free-standing (010) slab of antipolar orthorhombic (Pbca) HfO2 with 5 cation layers, indexed on a 10.0 × 5.2 × 5.0 Å cell, bare by r²SCAN+rVV10 (remark: not checked against measurements; the k-mesh can miss a band edge) → electron affinity (EA) based on the bulk conduction band edge, averaged over the top and bottom surfaces 4.37 eV
slab model of the monoclinic ZrO2 (-101) surface (P21/c, free-standing, 16 cation layers), bare by one-shot HSE06 on r²SCAN+rVV10 orbitals and geometries (remark: not checked against measurements; the k-mesh can miss a band edge) → electron affinity (EA) based on the bulk conduction band edge, averaged over the top and bottom surfaces 1.98 eV